{"compound": "intermetallic La2Au2Ga(100) surface", "space_group": "P4/mbm, tetragonal", "system": "15.7-Å-thick slab", "method": "TASK", "electronic density of states near the Fermi level (within about 0.2 eV) [states/eV per atom]": 0.679}